## C10H12N4O (P2/c)
r²SCAN+rVV10 results
V/N: 9 Å^3/atom